rev-vdW-DF2//r²SCAN+rVV10 gives the reaction Mo(C6H6)2 → C12H11Mo* + H* (by C-H scission, on the surface's metal atoms) at a full inhibitor layer of acetylacetone (enol) (bound by Hacac → C5H7O2* + ½ H2; 3.4 per nm²) on pristine TiN(100) (1.78 nm² surface unit cell) (remark: not checked against measurements; from a constrained structure, not a true saddle; its electronic state is in doubt) an activation barrier (from the adsorbed state) of 5.41 eV. r²SCAN+rVV10 predicts that the etch step *Ga + *OH + HCl(g) + H2O(g) → *Ga-Cl + H2O(g) + H2O(g) (HCl turning OH into H2O, with H2O as the proton's relay, with its Cl going to Ga) on amorphous InGaZnO4 with a surface OH concentration of 6.9 × 10¹⁴ cm⁻² (surface unit cell of 1.16 nm²) (remark: not checked against measurements; no saddle was found; one patch of a glass that a learned potential made; the barrier from the intact adsorbed state is unknown; the surface is metastable, as it has a lower form) has an activation barrier (from the start of the path) of 0.00 eV and an overall barrier (largest rise from any state to a later one, desorption included) of 1.24 eV. rev-vdW-DF2//r²SCAN+rVV10 predicts that the reaction AlCl3(g) → AlCl2* + Cl* (dissociative adsorption; AlCl2 goes to the Ga atom and Cl to the N atom) at two bonded surface atoms (bare Ga and bare N) on bare GaN(10-10) (surface cell area 1.32 nm²) (remark: r2SCAN+rVV10 missed its lab check on barriers) has an activation barrier (from the adsorbed state) of 3.74 eV, a transition-state energy (relative to the separated reactants) of 0.68 eV and a reverse barrier of 0.00 eV. HSE06-D3(BJ)//r²SCAN+rVV10 gives the reaction O-SiMe3* + HfCl4 → O-HfCl3* + SiMe3Cl (inhibitor's displacement; following O-H* + SiMe3(NMe2) → O-SiMe3* + HNMe2; the grafted Si is bonded to one O of the surface) on hydroxylated (101) surface of α-cristobalite SiO2, 4.9 OH nm⁻², all single silanols (surface cell area 1.63 nm²) (remark: not checked against measurements) an activation barrier (from the adsorbed state) of 2.09 eV, a transition-state energy (relative to the separated reactants) of 0.90 eV, a reverse barrier (from the adsorbed products) of 1.64 eV and an overall barrier (largest rise from any state to a later one, desorption included) of 2.09 eV. RPBE//r²SCAN+rVV10 predicts that the etch step CHF3(g) → CHF2 (on 1 Si) + F (on 1 Si) (CHF3 breaking its C-F bond) on pristine NiSi(010) (Pnma, b < a, c) (surface unit cell of 1.13 nm²) (remark: not checked against measurements; a structure isn't fully relaxed; the surface is metastable, as it has a lower form) has an activation barrier (from the adsorbed state) of 0.99 eV, a transition-state energy (relative to the separated reactants) of 1.15 eV, a reverse barrier of 2.76 eV and an overall barrier (largest rise from any state to a later one) of 1.15 eV. RPBE//r²SCAN+rVV10 predicts that the etch step (*N)2(*NH)Si(OH) + HF(g) + H2O(g) → (*N)2SiF(OH)···*NH2 + H2O(g) (HF adding across the Si-N back bond (to *NH), with H2O as the proton's relay) on β-Si3N4(0001) with 6.0 NH2 and 6.0 NH per nm² (1.50 nm² cell) (remark: r2SCAN+rVV10 missed its lab check on barriers) has an activation barrier (from the adsorbed state) of 1.44 eV, a transition-state energy (relative to the separated reactants) of 0.77 eV and a reverse barrier (from an intermediate) of 0.73 eV. rev-vdW-DF2//r²SCAN+rVV10 gives the reaction H* + H* → H2(g) (recombinative desorption) at neighbouring atoms of two dimers in one row (Si-H and Si-H) on otherwise adsorbate-free Si0.25Ge0.75(001) 2×1 surface, epitaxially strained to Si (−3.0%) (surface cell area 2.36 nm²) (remark: r2SCAN+rVV10 missed its lab check on barriers; a state with two lone dangling bonds may have a lower, spin-polarized form; one random arrangement of the alloy) an activation barrier of 1.74 eV and a reverse barrier (from the adsorbed products) of 0.35 eV. rev-vdW-DF2//r²SCAN+rVV10 gives the etch step (*Ge)2GeF2 + HF(g) + NH3(g) → (*Ge)GeF3 + *GeH + NH3(g) (HF breaking the Ge-Ge back bond, with NH3 as the proton's relay; once the site has reacted with 1 HF) on hydrogen-terminated germanium (111) with one Ge-H bond per top-layer atom (1.25 nm² supercell) (remark: r2SCAN+rVV10 missed its lab check on barriers) an activation barrier (from the adsorbed state) of 1.48 eV, a transition-state energy (relative to the separated reactants) of 0.40 eV and a reverse barrier (from the adsorbed products) of 0.66 eV.